gold tin iridium selenide (AuSnIrSe₃) (Cmcm)
functional: r2SCAN
intensity reflection coefficient at 450 nm: 41 %
intensity reflection coefficient at 550 nm: 44 %
intensity reflection coefficient at 633 nm: 46 %
intensity reflection coefficient at 650 nm: 46 %

barium rhodium silicide (Ba₂Rh₄Si₅) (Cmcm)
functional: r2SCAN
intensity reflection coefficient at 450 nm: 49 %
intensity reflection coefficient at 550 nm: 49 %
intensity reflection coefficient at 633 nm: 49 %
intensity reflection coefficient at 650 nm: 50 %